Calculated properties

| compound | case | functional | remark | VBM depth below vacuum [eV] |
|---|---|---|---|---|
| Bi2S3 (bismuth sulfide) | sheet | PBEsol+D3(BJ) | - | 6.29 |
| Sn2SeTe | sheet | DFT (PBEsol) | - | 4.03 |
| PbGeO2 | sheet | WC | - | 4.58 |
| WMoTe4 | sheet | DFT-LDA | - | 5.00 |
| LiSbBr4 | sheet | AM05 | - | 6.52 |
| In2TeSe | sheet, isotropic in-plane strain of +2% | HSE06 hybrid DFT | - | 5.61 |
| Sb2Te3 (antimony telluride) | sheet, isotropic in-plane strain of +1.5% | r2SCAN+D3(BJ) | - | 5.12 |
| W2MoS3Se3 | sheet, +3.6% in-plane uniaxial strain perpendicular to the shortest lattice vector | BLYP | doubtful | 5.11 |